Calculated properties

r2SCAN gives NbTa5IrPt (Pmm2) (-1% biaxial strain in the (100) plane) a DOS within ~0.2 eV of EF of 0.679 states/eV per atom, a strain energy per atom of 5.908 meV atom⁻¹ and an average in-plane stress (tensile positive) of -5.615 GPa.
PBE gives Sr₂ZrPbO₆ (P4mm) (remark: doubtful: it includes the strain energy of another functional's geometry) a relative energy E_rel (reference: Amm2 structure) of -1.45 meV atom⁻¹.
r2SCAN predicts that Rb₄Fe₂O₅ (C2/c) has a largest local spin magnetic moment μ_spin of 3.840 μ_B.
rVV10 predicts that Ge₂In₂O₅ (P-3m1) has an E_f of -1.22 eV/atom.
SevenNet-l3i5 (machine-learned potential) gives AuO₂ (Cmcm) (remark: doubtful: it includes the strain energy of another functional's geometry) an E_f of 0.21 eV/atom.
WC predicts that AlWMo (Imm2) (external pressure of 16 GPa) has a DOS within ~0.2 eV of EF of 0.604 states/eV per atom and a Fermi velocity averaged over the Fermi surface of 5.075 10⁵ m/s.
PBE+U gives NaMn2F7 (Cmmm) a cell parameter a of 6.202 angstrom, a unit-cell parameter b of 11.85 angstrom and a c of 3.827 angstrom.
r2SCAN gives CoPd₃Cu₂Sn₆ (P-3m1) a DOS within ~0.4 eV of EF of 0.465 states/eV per atom.